DFT results

We ran LAK on r²SCAN geometries on an O atom (bonded to 1 In, 2 Ga and 1 Zn at 1.90 to 2.17 Å) (the lower in coupling of 2 such) in amorphous InGaZnO4 of low density (5.53 g/cm³) (defect-free, quenched sample 5) (remark: such values missed their lab check; a learned potential made the glass) and found that its ¹⁷O QCC (C_Q) is -2.26 MHz.
We ran PBEsol ΔSCF on r²SCAN+rVV10 geometries on a C atom (in C10H24MoN3; bonded to 3 H and C; one of 6 alike) of the adsorbed product of the step O-H* + Mo(NtBu)2(NMe2)2 → O-Mo(NtBu)2(NMe2)* + HNMe2 on hydroxylated α-cristobalite SiO₂(101) (single silanols, 4.9 OH/nm²) (adsorbed at a surface density of 0.61 × 10¹⁴ per cm²) (remark: its lab check passed, but had no case like this; the product may have lower forms) and found that its BE(C 1s) relative to E_vac of the surface prior to adsorption (single-line experimental calibration) is 289.94 eV.
We ran optB88-vdW//rev-vdW-DF2 on the reaction CH₃C(CH)C(CH₂)CH₃* + O* → CH₃C(C)C(CH₂)CH₃* + OH* on the Ru(10-15) surface (remark: the same calculation in rev-vdW-DF2 missed its lab check) and found that its activation energy relative to the separately adsorbed reactants is 1.04 eV.
We ran r²SCAN+rVV10 on a C atom (in C8H10O2Ru; bonded to 2 H, C and Ru; one of 2 alike) of the adsorbed product of the step Ru(dmbd)(CO)3 → Ru(dmbd)(CO)2* + CO (dmbd = 2,3-dimethylbutadiene) on hydroxylated α-Al₂O₃(0001) slab carrying 15.3 bridging OH groups per square nanometer of surface (adsorbed at a surface density of 0.73 × 10¹⁴ per cm²) (remark: the product may have lower forms) and found that its bond length d(C-H) is 1.09 angstrom, its length of the C–C bond is 1.44 angstrom, its bond length d(C-Ru) is 2.24 angstrom and its vertical distance above the highest heavy atom of the adsorbate-free surface is 2.8 angstrom.